{"formula": "thermal ALD of TiSi2 on Si-terminated C54-TiSi2(111) from Ti(CH3CH(CH3)O)4, then Si2Cl6, then H2", "case": "doses: 10 Pa for 2 s then 100 Pa for 10 s then 100 Pa for 10 s, with 5 s purges", "xc": "a mean-field microkinetic model on RPBE//rev-vdW-DF2 (worse than guessing on published processes)", "remark": "this model missed its lab check; the model has no sink for the precursor's carbon, so any that stays limits growth; saturation is unsure, as dense layers rebuild the surface; no growth of TiSi2; that may be false, as this functional puts deposition too far uphill", "net growth per cycle of silicon at a deposition temperature of 100 °C [atoms/nm²]": 0.00, "net growth per cycle of titanium at a deposition temperature of 100 °C [atoms/nm²]": 0.00, "net growth per cycle of silicon at a deposition temperature of 200 °C [atoms/nm²]": 0.00, "net growth per cycle of titanium at a deposition temperature of 200 °C [atoms/nm²]": 0.00, "net growth per cycle of silicon at a deposition temperature of 300 °C [atoms/nm²]": 0.00, "net growth per cycle of titanium at a deposition temperature of 300 °C [atoms/nm²]": 0.00}
{"formula": "NO(a) → N(a) + O(a) dissociation step on the Si-terminated CoSi2(111) facet", "xc": "harmonic transition-state theory on rev-vdW-DF2", "remark": "this method missed its lab check on barriers", "log10(k_1/s⁻¹), forward step, T = 200 °C": 8.0, "log10(k_1/s⁻¹), forward step, T = 300 °C": 8.9, "log10(k_1/s⁻¹), forward step, T = 400 °C": 9.5}
{"formula": "ReO2F⁻ + F dissociation channel of electron attachment to an isolated ReO2F2 molecule", "xc": "r2SCAN-D4//ωB97X-D3(BJ)", "remark": "not checked against measurements", "thermochemical reaction threshold ΔE(0 K) [eV]": 2.41}
{"formula": "amorphous InGaZnO4 (cooled at 3 K/ps)", "case": "Ga atom (bonded to 5 O; 2.63 Å from the defect) at interstitial H (charge -1; as a hydroxyl; nearest metals Ga at 2.4 Å, Ga at 2.5 Å, Zn at 2.5 Å, Ga at 2.6 Å and In at 2.7 Å)", "xc": "LAK on r2SCAN geometries", "remark": "such values missed their lab check; a learned potential made the glass; metals trap two of the electrons, and in HSE06 such forms are almost never as stable as charge +1; includes a lasting rearrangement of the glass", "C_Q (e²qQ/h) of ⁷¹Ga [MHz]": -8.5}
{"formula": "*CH3CH2CHC → *CH3CHCHC + *H over Ru(10-15)", "xc": "harmonic transition-state theory on r2SCAN+rVV10//rev-vdW-DF2", "remark": "the same calculation in rev-vdW-DF2 missed its lab check on barriers", "log10(k_1/s⁻¹), forward step, T = 200 °C": 12.9, "log10(k_1/s⁻¹), forward step, T = 300 °C": 12.8, "log10(k_1/s⁻¹), forward step, T = 400 °C": 12.8, "log10 k_b (s⁻¹ per site, unit coverages) at 300 °C": 6.2}
{"formula": "cubic BAs", "sg": "F-43m", "case": "interstitial Al", "xc": "r2SCAN with HSE06 band edges", "remark": "a lower state may be missing; an unsure finite-size correction", "(3+/2+) defect level above the top of the valence band [eV]": 0.46, "(3+/2+) defect level below the bottom of the conduction band [eV]": 1.37}
{"formula": "C vacancy in a stack of monoclinic HfO2(001) between Ti3AlC(001) electrodes", "case": "2.0 Å deep in the electrode from interface 1, site with 6 Ti nearest neighbours, areal density 7.5×10¹³ cm⁻²", "xc": "r2SCAN meta-GGA", "remark": "one site in one model; only its sign was checked against measurements", "electron barrier shift (positive for an increase in effective work function) [eV]": 0.02}
{"formula": "one Ru atom adsorbed on two Ag monolayers grown pseudomorphically on W(110)", "xc": "r2SCAN+rVV10", "remark": "the adatom is partly embedded, or the surface buckles under it; probably depends on the cell's size; the added element's arrangement is assumed", "nearest-neighbor Ag distance at the lowest-energy site [Å]": 2.68, "Δz from the clean surface's topmost atom, at the most stable binding site [Å]": 1.92, "Bader charge in the most favourable adsorption site [e]": 0.11, "magnitude of the adatom's Hirshfeld magnetic moment (spin only) at the lowest-energy site [μ_B]": 2.68}
{"formula": "Ir5 adsorbed on clean wurtzite ZnO(10-10)", "case": "lowest-energy geometry found, no chemical reaction with the support", "xc": "rev-vdW-DF2", "remark": "the same calculation in r2SCAN+rVV10 missed its lab check; a larger cell may hold a lower, longer shape; rests on an intact structure that is metastable against reacting with the surface; the flat form isn't level", "island binding energy per atom with respect to well-separated adatoms (> 0 if bound) [eV]": 2.36, "energy to remove one atom from the cluster as an isolated adatom [eV]": 3.14, "energy per atom relative to the bulk metal [eV]": 2.48, "per-atom atomisation energy of the adsorbed cluster into gas-phase atoms, leaving the clean slab [eV]": 5.23, "fragmentation energy, N → 3 + 2 atoms, both fragments adsorbed [eV]": 3.61}
{"formula": "hydroxylated rutile SnO2(110), with 4.7 terminal OH and 4.7 bridging OH per nm², after adsorbing 6.2 HCl per nm²", "case": "periodic surface cell, 1.29 nm² in area", "xc": "r2SCAN+rVV10", "remark": "from a provisional projection; sensitive to the slab's thickness", "H-O ICOHP (avg.), added H attached to 1 O [eV]": -8.13, "mean ICOBI per H–O bond, added H with 1 O neighbors": 0.66}
{"formula": "gas-phase dissociative ionization e⁻ + SiMe2(OEt)2 → SiMe2(OEt) + OEt⁺ (rearranged) + 2 e⁻", "xc": "ωB97M-V//ωB97X-D3(BJ)", "remark": "not checked against measurements", "thermochemical reaction threshold ΔE(0 K) [eV]": 11.48}
{"formula": "HfCp2Cl2 adsorbed on hydroxylated monoclinic ZrO2(-111), with 4.5 bridging OH per nm²", "case": "coverage 0.75 per nm², intact", "xc": "r2SCAN+rVV10", "remark": "partly dissociated, with a bond stretched by over 18%; at best metastable, as a reacted form is lower in r2SCAN+rVV10; a bond of the surface opens", "shortest bond from adsorbate Cl to surface Zr [Å]": 2.81, "shortest bond from adsorbate Hf to surface O [Å]": 2.09, "shortest hydrogen bond donated by surface O-H groups, H···Cl distance [Å]": 2.15, "largest-magnitude change in Hf-Cl bond length on adsorption (signed) [Å]": 0.448, "largest-magnitude change in Hf-C bond length on adsorption (signed) [Å]": 0.080, "largest Δd(C-C) on adsorption [Å]": -0.018}